First-principles data

crystal & space group & case & theory & remark & result \\
\hline
Al$_{5}$Ni$_{2}$Co$_{2}$Ru (010) surface & Amm2 & thickness t = 4.0 Å & DFT (PBEsol) & - & WF 4.73 eV \\
V$_{2}$Se$_{3}$ & C2/m & isolated sheet, 2 ML & SOGGA & doubtful: the average over energy may be far from the value at the Fermi level itself, and can even change the other way & mean density of states in a window of roughly ±0.2 eV centred on E$_{F}$ 0.434 states/eV per atom \\
AsS$_{2}$ & C2 & isolated sheet, thickness 1 layer & r2SCAN+D3(BJ)-ATM & - & energy of cleavage 0.24 J/m² \\
ScURe4 & P63mc & - & DFT (PBEsol) & - & mean density of states in a window of roughly ±0.4 eV centred on E$_{F}$ 1.616 states/eV per atom; near-E$_{F}$ spin polarization 21.77 %; largest atomic spin magnetic moment 1.010 μ_B \\
WC-type RuB & - & W$_\text{Ru}$ center, 1 out of 18 & AM05 & - & mean density of states in a window of roughly ±0.4 eV centred on E$_{F}$ 0.344 states/eV per atom \\
SnZrS$_{4}$ & C2/m & O$_\text{i}^{0}$ center, supercell size: 36 atoms & r2SCAN+D3(BJ) & - & maximum host-atom displacement 0.575 Å \\
Ca2SnO4 & Pbam & Mg substituting for Sn, 1 in 4 & r2SCAN+rVV10 & - & net magnetic moment of the simulation cell (spin only) 2 μ_B; largest atomic spin magnetic moment 0.446 μ_B \\
InAgSe$_{2}$ & R$\bar{3}$m & P$_\text{In}$ center, 1 out of 7 & r2SCAN meta-GGA & - & a-axis length 3.961 Å; cell length c 20.02 Å; average distance from the dopant site to its 6 nearest neighbors 2.799 Å; ΔV/V (per-atom volumes) 0.448 % \\